Computed values

Within HISS, interstitial hydrogen in amorphous indium germanium oxide (In:Ge = 5:1) (155-atom supercell, sample 4) (remark: a learned potential made the glass; the activation energy is too high, to judge by measurements on In-Ga-Zn oxides) is found to have a long-range migration barrier from the deepest site (charge +1) of 1.20 eV.
interstitial H in amorphous In-Sn-Zn oxide (In:Sn:Zn = 3:1:2) (145-atom sample no. 2) was studied in DD-PBE0 (remark: a learned potential made the glass; the activation energy is too high, to judge by measurements on In-Ga-Zn oxides), where its long-range migration barrier from the deepest site (charge +1) equals 1.05 eV.